First-principles data

Cd on free-standing divacancy graphene / HSE06+rVV10 on r2SCAN+rVV10 geometries (remark: not checked against measurements) / ΔE‡ for passage through the sheet from the most stable site: 2.22 eV
the gas-phase dissociation SnMe3Et → SnMe3 + C2H5 / r2SCAN-D4//ωB97X-D3(BJ) (remark: not checked against measurements) / dissociation energy at 0 K: 2.48 eV
β-Ga2O3 in C2/m, Ta on Ga's site, on the 4i site with 6 O neighbours at a mean 2.00 Å / DD-RSH-CAM / nearest-neighbour Ta–O distance, charge state +2: 1.91 angstrom / off-centre displacement of the Ta atom at charge +2: 0.04 angstrom / nearest-neighbour Ta–O distance, charge state +1: 1.97 angstrom / off-centre displacement of the Ta atom at charge +1: 0.02 angstrom
Gd-substituted wurtzite AlN (33.3% cation-site substitution), (0001) growth plane, 0% biaxial strain, one quasi-random Al₃₂Gd₁₆N₄₈ simulation cell, free of domain walls / LDA (remark: not checked against measurements) / stiffness coefficient C11: 245 GPa / stiffness coefficient C12: 132 GPa / stiffness coefficient C13: 124 GPa / stiffness coefficient C33: 230 GPa / stiffness coefficient C44: 66 GPa
ZnO, oxygen divacancy (Va(O)–Va(O)), total spin moment of 1 μB in the +3 charge state and 0 μB in the +2 charge state / DD-r2SCAN (remark: one charge is never the lowest (negative U); the pair isn't bound at some charges) / triple donor level (+3/+2) above Ev: 0.97 eV / triple donor level (+3/+2) below Ec: 2.38 eV
SiO2 on Si(001), Si dangling bond (backed by three Si, a model of the Pb1 centre) near the interface, 0.6 Å into the Si from interface 2, total charge 0, reaction: Si-H + HCl → Si-Cl + H2 / r²SCAN (remark: one path at one site in one model; not checked against measurements) / activation energy of the forward reaction: 1.02 eV / energy of the transition state relative to the final state: 1.66 eV / reaction energy (negative = exothermic): -0.64 eV
N3≡Si• dangling bond near the Si₃N₄/GaN polar-face interfaces, 5.1 Å into the amorphous Si3N4 from interface 2, the N face, (000-1), of GaN against Si3N4, total charge 0, reaction: Si• + H2 → Si-H + H / r²SCAN (remark: one path at one site in one model; not checked against measurements) / initial-state energy, EIS, with the lone neutral dangling bond and H₂ in the gas phase as the energy zero: 0.36 eV / ΔETS vs. DB⁰ + H₂(g): 0.77 eV / ΔEFS vs. DB⁰ + H₂(g): 0.65 eV / reaction energy referenced to isolated reactants, with the products fully separated: 0.65 eV
a free-standing (110) film of 8 cation layers cut from cubic (Fm-3m) HfO2, with 2 H2O taken up on each face per 36 Å² cell / r2SCAN+rVV10 (remark: not checked against measurements; the film left that phase as it relaxed, and what it became depends on the search) / eff. coordination no., cation layer 1 from the surface, avg. of both faces: 6.4 / eff. coordination no., cation layer 2 from the surface, avg. of both faces: 6.7 / eff. coordination no., cation layer 3 from the surface, avg. of both faces: 6.8 / eff. coordination no., cation layer 4 from the surface, avg. of both faces: 6.8